First-principles data

Mn_5 cluster on α-cristobalite SiO₂(101) with 4.9 single silanols per nm², lowest form found, unreacted with the surface; DFT (PBEsol) (remark: the same calculation in r2SCAN+rVV10 missed its lab check; rests on an intact structure that is metastable against reacting with the surface; the program warned about an electronic state; its magnetic state differs between methods); detachment energy of one atom to an isolated adatom: 2.22 eV
α-alumina [R-3c], phosphorus incorporated on the oxygen sublattice, net spin 0 μB at charge +1 and 1 μB at charge 0; r2SCAN meta-GGA (remark: a lower electronic state was found; such energies were too low in their lab check); vertical photoluminescence energy for electron capture at charge +1: 1.29 eV; vertical optical transition energy for electron ionization at q = 0: 6.11 eV; vertical emission energy for radiative hole capture at charge state 0: 1.04 eV; vertical photoionisation energy for hole release from charge state +1: 5.86 eV
gas-phase dissociative ionization e⁻ + BMe2Br → BMeBr + CH3⁺ + 2 e⁻; r2SCAN-D4//ωB97X-D3(BJ) (remark: not checked against measurements); 0 K thermochemical threshold energy: 14.28 eV
extra O atom at an interstitial site near the amorphous SiO₂/amorphous InGaZnO₄ interface, 0.4 Å into the amorphous InGaZnO4 from interface 2, bonded to 1 O + 1 Si at charge +1, bonded to 1 Si + 1 Zn at charge -2, Fermi level at the VBM of amorphous InGaZnO4, against O2 molecules; r2SCAN meta-GGA (remark: one site in one model; not checked against measurements); defect formation energy E_f for q = +1: 1.18 eV
adsorbed tungsten cluster of 5 atoms on clean distorted cubic TaN(100), unreacted with the surface; r2SCAN+rVV10 (remark: this method missed its lab check; rests on an intact structure that is metastable against reacting with the surface; the program warned about an electronic state; the slab's magnetism may be an artefact; a soft, vacancy-free slab, unlike the real crystal); energy of the heaped or upright form less the flat-lying form: -0.60 eV
water-induced silicon–nitrogen bond rupture in a cluster model of polysilazane or hydrogen-rich nitride, SiH₃-NHSiH₃, in aqueous media, 3 further explicit waters, in pure water, associative path; r2SCAN-D4/SMD//B3LYP-D4 (remark: this method missed its lab check; the change with temperature is unreliable; ωB97M-V's Si-N barriers are far below those from measured etch rates); log₁₀(k_TST/s⁻¹) per bond (pure H₂O, 80 °C): -1.2; log₁₀(k_TST/s⁻¹) per bond (pure H₂O, 160 °C): 0.0
low-density a-InGaZnO₄ model with ρ = 4.75 g·cm⁻³, O atom (bonded to 2 In, 1 Ga and 1 Zn; 2.74 Å from the defect) at an O vacancy holding one H (charge +1; as H on metal; the missing O was bonded to 1 In and 3 Zn; nearest metals Zn at 1.9 Å, In at 1.9 Å, Zn at 2.0 Å, Zn at 3.1 Å and Zn at 3.2 Å); r2SCAN meta-GGA (remark: not checked against measurements; a learned potential made the glass; without the cell's charged background, about 0.2 eV higher per unit of positive charge; with the core hole its sign may differ); initial-state ΔBE(O 1s) vs. the O mean in the defect-free film: 0.12 eV; initial-state O 1s core-level binding energy shift relative to the same atom in the defect-free structure: -0.22 eV
reaction of the H₂PO₄⁻ anion with Hf(OH)₃–OHf(OH)₃ (model compound for HfO₂) that cleaves the Hf–O linkage in water, 3 further explicit waters, etchant at 1 mol/L, a path on which the metal first binds the new group; r2SCAN-D4/SMD//B3LYP-D4 (remark: this method missed its lab check; the metal has fewer neighbors than in many solids, so may react far more easily than its film; the metal may hold too few waters; ωB97M-V's barriers on metals are below measured ones; forms with a further bridge, which can be much lower, were left out); ΔG‡(25 °C, largest rise from reactants or any earlier minimum): 68.2 kJ mol⁻¹; decadic logarithm of the Eyring–Polanyi rate per bond in s⁻¹ at 25 °C with etchant at 1 mol dm⁻³: 0.9
the second transition state in the aqueous oxidation of the Si-Si bond of Si(SiH3)(NH2)(OH)-SiH3 (a cluster model of silicon with nitrogen) by peracetic acid, 3 further explicit waters, etchant at 1 mol/L, multistep oxidation; at this point: 2 Si-O bonds form, Si-Si breaks and O-O breaks; B3LYP-D4/C-PCM; Si–Si distance to the leaving group: 2.454 Å; absolute value of the imaginary frequency: 486 cm^-1; silicon–oxygen separation along the forming bond: 2.880 Å; angle between the forming bond and the leaving-group bond: 98 degrees
zinc-blende GaAs [F-43m], Gd on Ga's site, neutral, 1e20 defects/cm³; HSE06 (partly with r2SCAN force constants) + T-matrix and Boltzmann transport (remark: the same calculation in r2SCAN missed its lab check; from a small supercell, whose images affect the defect strongly); lattice thermal conductivity (T = 300 K, boundary mean free path Λ_b = 20 nm): 5.52 W/m·K; lattice thermal conductivity (T = 300 K, boundary mean free path Λ_b = 100 nm): 9.99 W/m·K; lattice thermal conductivity (T = 300 K, boundary mean free path Λ_b = 1000 nm): 14.9 W/m·K
amorphous 3:1:2 indium-gallium-zinc oxide, In atom (bonded to 5 O; 3.96 Å from the defect) at an O vacancy holding one H (charge +1; as H on metal; the missing O was bonded to 2 In, 1 Ga and 1 Zn; nearest metals In at 2.0 Å, In at 2.2 Å, Ga at 2.3 Å, Zn at 2.9 Å and Ga at 3.3 Å); HSE06 on r2SCAN geometries (remark: such values missed their lab check, which had only other elements; a learned potential made the glass); QCC C_Q for In-115: -248 MHz
V_N near the Al₂O₃/Al₀.₂₅Ga₀.₇₅N(0001) interface, 1.5 Å into the Al0.25Ga0.75N from interface 1, the Ga face, (0001), of Al0.25Ga0.75N against Al2O3, total charge +2, reaction: H in the N vacancy → the vacancy + H on a nearby anion; HSE06 hybrid DFT (remark: one path at one site in one model; the products have a lower arrangement; not checked against measurements); reverse barrier: 0.99 eV; reaction energy ΔE_r (E_FS − E_IS): 0.81 eV
single gas-phase pair of neutral Br and Os atoms, lowest electronic state found, relative to the separate atoms; scalar-relativistic LDA (remark: not checked against measurements; lacks spin-orbit coupling, which matters here); two-body interaction energy at 1.1 Å separation: 129.7 eV; two-body interaction energy at 1.2 Å separation: 80.11 eV; two-body interaction energy at 1.3 Å separation: 49.05 eV; two-body interaction energy at 1.4 Å separation: 29.34 eV; two-body interaction energy at 1.5 Å separation: 16.75 eV; two-body interaction energy at 1.6 Å separation: 8.712 eV
single Ru adatom on Ru(0001), with a full layer of H in fcc hollows; rev-vdW-DF2 (remark: the same calculation in r2SCAN+rVV10 missed its lab check on metal adatoms; the adatom is metastable, as it's lower once it enters or rearranges the surface; functionals disagree on its spin); E_ad, free-atom reference (negative for exothermic adsorption): -4.423 eV
Si-terminated IrSi(011) surface with adsorbed H atoms (lattice axes b < a < c), 1.57 nm² cell; r2SCAN+rVV10//rev-vdW-DF2 (remark: not checked against measurements); adsorbate formation energy averaged over the layer, 0.6 nm⁻², with the chemical potential set by H₂(g): -0.53 eV; adsorbate formation energy averaged over the layer, 7.6 nm⁻², with the chemical potential set by H₂(g): -0.62 eV; adsorbate formation energy averaged over the layer, 10.2 nm⁻², with the chemical potential set by H₂(g): -0.63 eV; adsorbate formation energy averaged over the layer, 12.7 nm⁻², with the chemical potential set by H₂(g): -0.57 eV; adsorbate formation energy averaged over the layer, 17.8 nm⁻², with the chemical potential set by H₂(g): -0.41 eV
amorphous ternary oxide containing gallium and zinc in a mole ratio of 5 to 1, Ga atom (neighbours O at 1.81, 1.86 and 1.87 Å; H at 1.65 Å; nearest metal Ga at 2.72 Å; 1.65 Å from the defect) at an O vacancy holding one H (charge 0; as H on metal; the missing O was bonded to 2 Ga and 1 Zn; nearest metals Ga at 1.8 Å, Zn at 2.0 Å, Ga at 2.2 Å, Ga at 2.6 Å and Ga at 2.8 Å); LAK on r2SCAN geometries (remark: not checked against measurements; a learned potential made the glass; the isotropic part lacks core polarization; this form is never the stable one in HSE06); a_iso for ⁶⁹Ga: 48.6 MHz; smallest-magnitude principal value of the ⁶⁹Ga hyperfine tensor: 35.9 MHz; ⁶⁹Ga HFC tensor principal value of intermediate magnitude: 36.8 MHz; ⁶⁹Ga HFC tensor principal value of greatest magnitude: 73.1 MHz